Calculated properties

K8Ba8Nb7ReS32 (Pm) by r2SCAN → formation energy -1.6 eV/atom
potassium bismuth selenide (KBiSe2) (No. 15) by r²SCAN+rVV10 → bulk modulus 19 GPa